Q: What does PET-MAD-S 1.6 (machine-learned potential) give for CuGa2LaZn (space group I-4m2)?
A: The mean atomic volume is 18.7 Å³/atom.

Q: What does r²SCAN give for the Al6FeGa2 (10-10) surface (space group P-62m) (6.1-Å-thick slab)?
A: The magnetic moment is 0.17 Bohr magnetons per atom.